DFT results

According to GGA-PBEsol, Fe3AlInSi3 (P-1, triclinic) has a mixing energy relative to Fe3Al2Si3 and Fe3In2Si3 in the P-1 structure of -13.87 meV/atom. At the HSE level, the (100) surface of Zn2CdTe3 (Cmc21) (6.6 Å film) shows an ionization potential of 6.10 eV. According to r²SCAN, Sc4FeCu3 (Pmmm, orthorhombic) has a D(E) averaged from about 0.4 eV below to about 0.4 eV above E_F of 0.664 states/eV per atom. According to GGA-PBEsol, the (100) surface of Al5P2Sb3 (Imm2) (4.2 Å film) has an ionization potential of 5.51 eV. According to r²SCAN, Ga7PAs2Sb4 (Imm2) has an a-axis length of 4.181 Å, a cell length b of 4.182 Å and a lattice parameter c of 41.18 Å. At the SevenNet-0 (machine-learned potential) level, ordered Cs0.5K0.5S0.5Se0.5 (P3m1, trigonal) shows a G_VRH of 6.56 GPa, a Young's modulus E in the Hill approximation of 17.04 GPa, an elastic constant C11 of 24.68 GPa, an elastic constant C12 of 13.97 GPa, an elastic constant C13 of 8.67 GPa and an elastic constant C33 of 18.51 GPa. According to HSE, Co2Ni8Zn (C2/m, monoclinic) has a net magnetization of 0.90 Bohr magnetons per atom. At the EAM (force field) level, the (10-10) surface of AuAg5 (P-62m) (17.1 Å film) shows a surface energy σ of 1.04 J m⁻². According to HSE, a neutral tellurium vacancy defect (v_Te) in ordered InTe0.5Se0.5 (R-3m, rhombohedral) (supercell size: 28 atoms) has a D(E) averaged from about 0.4 eV below to about 0.4 eV above E_F of 0.266 states/eV per atom. At the PET-OMat-S (machine-learned potential) level, Zr3Ni4Si4 (Immm, orthorhombic) shows an incompressibility of 166 GPa. According to HSE, a neutral barium vacancy defect (v_Ba) in BaSrPt (P3m1, trigonal) (27-atom supercell, referenced to the pure elements) (remark: doubtful: it includes the strain energy of another functional's geometry) has a formation energy of 2.50 eV. According to r²SCAN, Na substituting for Y in YVO4 (C2/c) (1 in 4) (remark: doubtful) has a cell spin magnetic moment of 0.044 Bohr magnetons. At the HISS level, the (100) surface of CaPdAuGa2 (P4/nmm, tetragonal) (4.2 Å thick film) (remark: doubtful) shows a vacuum work function of 3.66 eV. According to HSE12s, the (110) surface of Y5RuIr4 (P4/mmm) (7.2 Å film) (remark: doubtful: it includes the strain energy of another functional's geometry) has a surface energy σ of 1.64 J m⁻². According to N12, Sr2CaIn4O9 (R32, rhombohedral) (remark: doubtful: the cell and its end members may not have kept one structure) has a mixing energy relative to Sr3In4O9 and Ca3In4O9 in the R32 structure of 9.076 meV/atom. According to MACE-MPA-0 (machine-learned potential), a gold dopant on a zinc site (Au_Zn) in β-NaFeO2-type zinc germanium dinitride (1 out of 8) has a substitution energy E_sub of 3.48 eV. At the r²SCAN level, a silicon dopant on a phosphorus site (Si_P) (site 3 of 6) in In3Ga4P6As (Imm2, orthorhombic) (1 out of 12) shows an a-axis length of 3.994 Å, a cell length b of 4.002 Å, a lattice parameter c of 40.31 Å, an average distance from the dopant site to its 4 nearest neighbors of 2.412 Å and a volume change per atom of 0.644 %. At the PBEsol+DMFT level, B20 CoSi (P213) shows a largest local d moment surviving at long times in the paramagnet of 0.055 Bohr magnetons and a largest equal-time local magnetic moment of any d shell of 1.272 Bohr magnetons. According to HSE, a neutral Pd vacancy in CaPdAlSi2 (I-4m2) (45-atom cell) has a D(E) averaged from about 0.4 eV below to about 0.4 eV above E_F of 0.180 states/eV per atom. At the LDA level, the (100) surface of Cu7GaSi2 (I4/mmm) (7.9 Å film) shows a D(E) averaged from about 0.2 eV below to about 0.2 eV above E_F of 0.338 states/eV per atom. At the r²SCAN level, a silver dopant on an indium site (Ag_In) (site 2 of 2) in indium orthovanadate-I (1 out of 4) shows an a-axis length of 10.31 Å, a cell length b of 9.388 Å, a lattice parameter c of 7.068 Å, an average distance from the dopant site to its 6 nearest neighbors of 2.168 Å and a volume change per atom of -0.265 %. At the HISS level, the (110) surface of HfTiAuCu (P4mm) (11.6 Å film) (remark: doubtful: it includes the strain energy of another functional's geometry) shows a surface energy σ of 1.88 J m⁻². According to HSE, the (10-10) surface of Sc6FeSe2 (P-62m) (19.0 Å film) (remark: doubtful: the cells may differ in a second way, such as a distortion that only some of them made, so their differences needn't come from the stated change) has a D(E) averaged from about 0.2 eV below to about 0.2 eV above E_F of 0.573 states/eV per atom. According to r2SCAN+SOC, the (100) surface of LaIrRhSb2 (P4/nmm, tetragonal) (6.8 Å thick film) (remark: doubtful: it includes the strain energy of another functional's geometry) has a surface energy σ of 1.03 J m⁻².